Computed values

LuMn2Ge2 [I4/mmm], (100) surface, 7.7 Å film | PBEsol | surface formation energy: 1.99 J/m²